Computed values

A neutral O vacancy (site 6 of 8) in GeHfO<sub>8</sub>Sn<sub>2</sub> in Cm (36-atom simulation cell) was studied in HSE06, where its mean outward shift of the defect site's first shell of neighbours equals -0.019 Å and its largest shift of a host atom equals 0.298 Å.